Computed values

NaSr8N4I5 in P-3m1 by r2SCAN+rVV10 -> mean atomic volume 27.0 A^3/atom
Zr6Au2O in I4/mmm by DFT (r2SCAN) -> crystal density 9.15 g/cm3, energy above the convex hull of competing phases 13 meV atom⁻¹, cohesive energy per atom 5.83 eV atom⁻¹, electronic DOS g(EF) 0.57 per eV per atom
PtGaGe in Pnma by DFT (r2SCAN) -> mean atomic volume 16.6 A^3/atom
CsCaP in P4/nmm by r2SCAN+rVV10 -> bulk modulus B 26 GPa, shear modulus G 13 GPa, Young's modulus E 34 GPa
tin in Al10Ga36In2N48 by VASP (PBEsol, Makov-Payne) -> depth of the (+/−) level -0.812 eV, effective correlation energy U 1.69 eV
TiPd in P4/mmm by r2SCAN+rVV10 -> site magnetic moment (max.) 0.64 Bohr magnetons, saturation magnetic polarisation Js 0.00 T, magnitude of the spin polarization at the Fermi level 0.0 %, min(E_non-FM) − EFM -8 meV per magnetic atom
Pt/Co2/Ag1 stack by Quantum ESPRESSO (ultrasoft) -> WF 4.49 eV
Li13Ta4O16F in I4/m by hybrid DFT (HSE06) -> computed Eg (direct) 5.06 eV
titanium diarsenide (TiAs2) in Pnnm by DFT (r2SCAN) -> formation energy from the elements -0.69 eV atom⁻¹
Y2Co in I4/mcm by DFT (PBE) -> crystal density 5.60 g/cm3, energy above the convex hull of competing phases 75 meV atom⁻¹, cohesive energy per atom 4.56 eV atom⁻¹, electronic DOS g(EF) 1.42 per eV per atom
TlBiCl6 in C2 by vdW-DF3-opt2 -> mean atomic volume 29.3 A^3/atom
Bi2UO6 in P-3m1 by hybrid DFT (HSE06) -> computed Eg (direct) 3.14 eV
calcite-type indium(III) borate by DFT (r2SCAN) -> crystal density 5.49 g/cm3, energy above the convex hull of competing phases -90 meV atom⁻¹, cohesive energy per atom 5.71 eV atom⁻¹
Ca2La7In3N3(010) in Cmmm by DFT (PBE) -> work function Φ 2.50 eV
RbBe2F5 in P321 by DFT (r2SCAN) -> crystal density 2.87 g/cm3, energy above the convex hull of competing phases -7 meV atom⁻¹, cohesive energy per atom 5.02 eV atom⁻¹
scheelite-type strontium molybdate(VI) in I41/a by DFT (r2SCAN) -> crystal density 4.69 g/cm3, energy above the convex hull of competing phases -256 meV atom⁻¹, cohesive energy per atom 5.90 eV atom⁻¹ [experimental value: density 4.662 g/cm³ (298 K)]